crystal  space group  theory  volume per atom [Å3/atom]
VCoCs<sub>2</sub>Cl<sub>6</sub>  Pmma, orthorhombic  r2SCAN+U+rVV10  27